Simulation summary

Q: What does DFT (PBE) give for the (11-20) surface of BeZnSTe (R3m) (5.9 Å film)?
A: The E_surf is 0.05 J m-2.

Task: estimate the DFT (PBE) result for CuCaO2 (P4/mmm).
Answer: density of electronic states g(E) within roughly 0.4 eV on either side of the Fermi level 0.183 states/eV per atom

Task: estimate the DFT-LDA result for the (110) surface of SnGeO4 (I41md) (9.4 Å film).
Answer: VBM depth below vacuum 8.25 eV

Q: What does PW91 give for a (11-20)-oriented surface of CuPt-type In0.5Al0.5P (d_slab = 6.0 Å) (remark: doubtful: it includes the strain energy of another functional's geometry)?
A: The E_surf is 0.76 J m-2.

Q: What does DFT-LDA give for a (11-20)-oriented surface of B2NP (R3m) (d_slab = 5.8 Å)?
A: The VBM depth below vacuum is 5.51 eV.

Task: estimate the DFT (PBE) result for neutral Ga on the As site (GaAs) in ordered In0.5Ga0.5P0.5As0.5 (P3m1) (36-atom supercell, referenced to the pure elements).
Answer: formation enthalpy 1.81 eV

Task: estimate the DFT (PBEsol) result for an ultrathin sheet of InI (Cmcm) (layer count 2).
Answer: VBM depth below vacuum 4.79 eV

Q: What does DFT-LDA give for a (001)-oriented surface of In2Ni3Sb2 (C2/m) (d_slab = 5.0 Å)?
A: The density of electronic states g(E) within roughly 0.2 eV on either side of the Fermi level is 0.620 states/eV per atom.

Q: What does DFT-LDA give for a neutral As vacancy (VAs) (site 3 of 3) in ordered AlP0.5As0.5 (Cm) (48-atom supercell, referenced to the pure elements) (remark: doubtful: it includes the strain energy of another functional's geometry)?
A: The formation enthalpy is 4.06 eV.

Task: estimate the DFT (PBE) result for a substitutional P impurity at the Si site (PSi) (next to 2 C) in Si3C (P-4m2) (1 out of 24).
Answer: substitution energy 0.58 eV

Task: estimate the HSE06 hybrid DFT result for a sheet of WSeTe (P63mc) (1 layer).
Answer: computed lowest direct bandgap 2.044 eV

Task: estimate the DFT (PBE) result for a neutral P vacancy (VP) (site 2 of 2) in ordered InP0.5As0.5 (P3m1) (32-atom supercell, referenced to the pure elements) (remark: doubtful).
Answer: formation enthalpy 2.27 eV